Compound, Method, Remark, Result
the reaction C2H5* + O* → C2H4* + OH* on Ru(10-15), harmonic transition-state theory on r2SCAN+rVV10//rev-vdW-DF2, the same calculation in rev-vdW-DF2 missed its lab check on barriers, "log10 of the forward rate constant in s⁻¹ (200 °C, per site at unit coverages) -1.5; log10 of the forward rate constant in s⁻¹ (300 °C, per site at unit coverages) 1.0; log10 of the forward rate constant in s⁻¹ (400 °C, per site at unit coverages) 2.9; log10 of the backward rate constant in s⁻¹ (300 °C, per site at unit coverages) -0.3"
the reaction CH3CH* → CH3* + CH* on Mo(111), harmonic transition-state theory on optB88-vdW//rev-vdW-DF2, the same calculation in rev-vdW-DF2 missed its lab check on barriers, "log10 of the forward rate constant in s⁻¹ (200 °C) 4.0; log10 of the forward rate constant in s⁻¹ (300 °C) 5.5; log10 of the forward rate constant in s⁻¹ (400 °C) 6.5; log10 of the backward rate constant in s⁻¹ (300 °C, per site at unit coverages) 0.8"